Simulation summary

Formula	Symmetry	Case	Method	Remark	Result
Ga₄SnO₈	C2/m	-	r2SCAN meta-GGA	-	electron effective mass 0.27 electron masses
CaMnSi2O6	R-3	-3% uniaxial strain along [11-20], other dimensions held	rigid-ion Morse (force field)	without LO-TO splitting	highest zone-center phonon 938 cm⁻¹
Mo2RuNi	Cmmm	-	r2SCAN meta-GGA	-	density of states within about 0.2 eV of the Fermi level 0.679 states/eV per atom; mean Fermi velocity 4.513 10⁵ m/s; Drude plasma energy (mean over directions) 6.317 eV; resistivity times mean free path, ρλ (mean over directions) 7.613 10⁻¹⁶ Ω m²; energy relative to the P4/mmm structure 55.62 meV/atom
Sn₃TaSe₆Te₂	P2/m	-	rVV10	-	volume 28.1 Å³ per atom